Calculated properties

N penetration TS at RuAl(110) (Al/Ru-terminated), 5.3 nitrogen atoms per square nanometre adsorbed (4 per cell), the most weakly bound one between its most stable site up to 2.15 Å deep and its most stable site 2.15 to 4.3 Å deep, the others staying on the surface / rev-vdW-DF2 / height of N relative to the top atomic plane of the clean surface -2.84 Å / nearest N–Ru separation 1.86 Å / nearest N–Al separation 1.88 Å / r(N···N) to the closest other N in the layer 4.43 Å / Bader charge on N -1.55 e